Calculated properties

GW (G₀W₀@HSE06) gives ScGa2Al2N5 in R3m (ε_biax = +1% in the (0001) plane) a calculated band gap of 4.09 eV.
evGW0@r²SCAN predicts that MgBi4O8 in P-1 (ε_biax = +1% in the (001) plane) has a calculated smallest direct gap of 2.345 eV.
PET-MAD-S 1.6 (machine-learned potential) predicts that Pd3Ge in Pm-3m has a volume of 14.7 Å³/atom.
PBEsol gives Nb6RhAu in Pm-3 a bulk modulus of 210 GPa.
PET-OMat-S+D3(BJ) (machine-learned potential) predicts that YAgSe2 in P2/m (remark: without LO-TO splitting) has a highest zone-center phonon of 213 cm-1.
r²SCAN gives BaCuGaSn2 in I4mm a density of states within about 0.2 eV of the Fermi level of 0.324 states/eV per atom, a Drude plasma energy (mean over directions) of 5.220 eV, a Drude plasma energy (in the basal plane) of 5.885 eV, a Drude plasma energy (along c) of 3.532 eV, a resistivity times mean free path, ρλ (mean over directions) of 16.67 10⁻¹⁶ Ω m² and a resistivity times mean free path, ρλ (in the basal plane) of 13.47 10⁻¹⁶ Ω m².
HISS gives TaPd2Pt in P4/mmm a density of states within about 0.2 eV of the Fermi level of 0.906 states/eV per atom and a mean Fermi velocity of 3.090 10⁵ m/s.
PBEsol gives Ti3C2 in P-3m1 a resistivity times mean free path, ρλ (along c) of 29.06 10⁻¹⁶ Ω m².
r²SCAN-L predicts that SnSi3 in Cm has a volume of 23.3 Å³/atom.
PBEsol predicts that Pb2MgSnS4 in P2/m (at the lattice parameters of Pb2MgSnSe4) (remark: doubtful: the gap is so narrow that the bands may be crossed or inverted) has a calculated band gap of 0.06 eV.
HSE06 predicts that strontium aluminosilicate (SrAl2Si2O8) in P-3 (at the lattice parameters of BaAl2Si2O8) has a calculated band gap of 6.44 eV.
r²SCAN+rVV10 predicts that InGaYP3 in P63mc has a formation energy of -0.60 eV/atom.